Crystal & System & Functional & Remark & Result \\
\hline
a free-standing (-111) film of 5 cation layers cut from monoclinic (P21/c) HfO2 & with 1 HCl taken up on each face per 44 Å² cell & r2SCAN+rVV10 & not checked against measurements; sensitive to the arrangement of H; the k-mesh can miss a band edge & χ (bulk CBM, two-surface average) 2.83 eV \\
unsupported 6-cation-layer ZrO$_2$ (001) slab cleaved from the centrosymmetric orthorhombic Pbcn phase & Miller indices referred to a 5.0 × 5.6 × 5.2 Å cell, 1 H$_2$O adsorbed per 28 Å² surface cell on each side & one-shot HSE06 on r2SCAN+rVV10 orbitals and geometries & not checked against measurements; the Pbcn crystal isn't quite a minimum; it may have no barrier to the lower form; sensitive to the arrangement of H; only metastable; the k-mesh can miss a band edge & χ (bulk CBM, two-surface average) 1.24 eV \\
unsupported 8-cation-layer Hf$_{0.5}$Zr$_{0.5}$O$_2$ (010) slab cleaved from the monoclinic P21/c phase & bare, with alternating planes of hafnium and zirconium & HSE06 on r2SCAN+rVV10 geometries & not checked against measurements; the k-mesh can miss a band edge & electron affinity (EA) from the bulk conduction band minimum, higher-vacuum-level face 3.57 eV; E$_{ea}$ relative to the bulk conduction-band edge (face with the lower vacuum energy) 3.53 eV \\
isolated TiO$_2$(001) slab of 6 cation layers cleaved from bulk anatase (I41/amd) & (2×2) cell, 1 NH$_3$(ads)/57 Å² on each side & one-shot HSE06 on r2SCAN+rVV10 orbitals and geometries & not checked against measurements; sensitive to the arrangement of H; one-shot gaps come out too wide in this compound; the k-mesh can miss a band edge & χ (bulk CBM, two-surface average) 4.74 eV \\
unsupported (100) nanosheet of 5 cation layers taken from cubic rock-salt GaN (Fm-3m) & adsorbate-free & one-shot HSE06 on r2SCAN+rVV10 orbitals and geometries & not checked against measurements; the k-mesh can miss a band edge & χ (bulk CBM, two-surface average) 3.55 eV \\